Calculated properties

Q: What does DFT (r2SCAN) give for Sn2ZnCdGeTe5 (R3m)?
A: The shear modulus is 20 GPa and the modulus of elasticity in tension is 50 GPa.

Q: What does r2SCAN+rVV10 give for ScAgTe2 (R-3m)?
A: The net magnetic moment μ is 0.00 μ_B/atom.

Task: estimate the DFT (r2SCAN) result for the (100) SnHfO4 surface (Pmmm).
Answer: surface energy 1.35 J m-2

Q: What does DFT (r2SCAN) give for Hf3ZrN4 (Pm-3m)?
A: The volume is 11.7 Å³ per atom.

Q: What does DFT (r2SCAN) give for the (100) surface of cubic Hf3N4 (I-43d) (remark: may be polar)?
A: The surface energy is 2.14 J m-2.

Q: What does DFT (r2SCAN) give for chalcopyrite AlCuTe2?
A: The computed electronic band gap is 1.65 eV.
As measured, AlCuTe2 (I-42d) has a band gap of 2.06 eV (chalcopyrite, 300 K).

Task: estimate the r2SCAN+rVV10 result for ZnCo2S3 (I-4m2).
Answer: theoretical density 4.23 g cm⁻³, E_hull (compound itself excluded from the hull) 16 meV atom⁻¹ and cohesive energy per atom 4.12 eV/atom

Q: What does DFT (PBEsol) give for Zr2H3Se (P-3m1)?
A: The theoretical density is 5.82 g cm⁻³, the E_hull (compound itself excluded from the hull) is 42 meV atom⁻¹ and the DOS at EF is 0.21 per eV per atom.

Q: What does DFT (r2SCAN) give for the (010) BiYO4 surface (P2/c)?
A: The surface energy is 1.03 J m-2.

Task: estimate the r2SCANh, of the electrons alone, at long wavelengths result for rhombohedral LaGaO3 (R-3c).
Answer: birefringence 0.049 and refractive index 2.093

Q: What does DFT (r2SCAN) give for ScTb3BaLi2Te6 (R3m)?
A: The E_f is -1.48 eV/atom.

Task: estimate the hybrid DFT (HSE06) result for WSn3O6 (C2/m).
Answer: E_f -1.55 eV/atom